First-principles data

crystal; space group; case; method; density of states within about 0.4 eV of the Fermi energy [states/eV per atom]
Sc4AsTeSeS; Imma; Imma order with 100% unlike pairs; AM05; 0.462
Nb2TaVGe4Sb4; I4mm; -; MGGAC; 0.252